Calculated properties

Formula	Symmetry	Theory	Bulk modulus [GPa]
ZnAlAsS	R3m	DFT (r2SCAN)	74